Ru in P63/mmc, adsorbed atomic O on the (0001) surface, unreconstructed, with the A step (close-packed, with a square microfacet), on the vicinal (01-19) surface with terraces 10.5 Å wide on average, between A and B steps in turn, one O per 8.1 Å of step, with O at the step, bonded to 2 Ru of the step's edge
functional: GGA-PBEsol
height relative to the unrelaxed step edge: 1.21 angstrom
in-plane offset Δx from the unrelaxed step edge in the step-down direction: 0.52 angstrom
shortest oxygen-ruthenium distance: 1.90 angstrom